DFT results

Task: estimate the DFT (r2SCAN) result for PdSrBaO4 in I4mm, #107.
Answer: optical dielectric constant (real part, 633 nm) 2.0 and imaginary part of the dielectric function at 633 nm 2.7

Q: What does r2SCAN shifted to the HSE06 gap+SOC give for Pb2KCsCl6 in R3, #146?
A: The calculated onset–gap separation (E_onset − E_gap) is 0.05 eV, the photon energy at which the direct absorption coefficient reaches 10 μm⁻¹ is 3.50 eV, the coefficient of direct absorption for 589 nm light is 0.00 per μm and the photovoltaic efficiency limit of a 0.5 μm film from direct optical transitions is 12.2 %.

Q: What does r2SCAN+rVV10 shifted to the HSE06 gap give for C16H16ClNO2 in P-1?
A: The photon energy at which the direct absorption coefficient reaches 1 μm⁻¹ is 3.67 eV, the calculated onset–gap separation (E_onset − E_gap) is 0.03 eV, the photon energy at which the direct absorption coefficient reaches 10 μm⁻¹ is 3.90 eV, the coefficient of direct absorption for 589 nm light is 0.00 per μm and the photovoltaic efficiency limit of a 0.5 μm film from direct optical transitions is 0.7 %.

Q: What does DFT (r2SCAN) give for Zr2LiNa3O6 in C2/m, #12?
A: The n-type DOS effective mass is 1.6 mₑ, the effective density of states in the conduction band at 300 K is 5e+19 cm^-3, the energy of the next conduction band above the lowest one is 0.41 eV, the hole effective mass mh* is 3.8 mₑ, the mdh* is 9.3 mₑ and the valence band effective density of states Nv at 300 K is 7.1e+20 cm^-3.